Compound, Symmetry, Case, Method, Remark, Theoretical Eg^dir [eV]
BaSrHf2O6, P4/mmm, "+2% uniaxial strain along [110], other dimensions held", HSE06@PBE, "doubtful: the cells may differ in a second way, such as a distortion that only some of them made, so their differences needn't come from the stated change", 5.529